Calculated properties

## sinoite (Si2N2O), -1% biaxial strain in the (001) plane
DFT-LDA results
first-shell N bond distance (max.): 1.717 Å
lattice strain Δd/d0 of the (001) planes: 0.209 %

## Sc2YN3 [Cmcm]
DFT (PBE) results
first-shell N bond distance (max.): 2.379 Å

## Ti2ZrN3 [Immm], -2% biaxial strain in the (001) plane
r2SCAN meta-GGA results
first-shell N bond distance (max.): 2.233 Å
lattice strain Δd/d0 of the (001) planes: 1.356 %

## Zr3MoN4 [Cmmm], +1.5% uniaxial strain along [010]
DFT (PBEsol) results
first-shell N bond distance (max.): 2.299 Å
⟨ε⊥⟩: -0.225 %